Calculated properties

With HSE06, we obtain for InGaO3 (space group R-3) (-1.6% uniaxial strain along [1-100]) a calculated band gap of 3.14 eV. In the lab, unstrained InGaO3 (β-Ga2O3 type, C2/m) shows a band gap of 3.3 eV (approximate).
Calculations on YScInN3 (space group I4mm) (-3% biaxial strain in the (100) plane) with HSE06 yield a calculated band gap of 1.55 eV.
With HSE06@PBE, we obtain for Ge2Y2Te5 (space group P-3m1) (+1.5% biaxial strain in the (0001) plane) a calculated band gap of 1.28 eV.
With PBE0@PBE, we obtain for SnGeSi6 (space group Cm) (+1.6% biaxial strain in the (010) plane) a calculated band gap of 1.37 eV.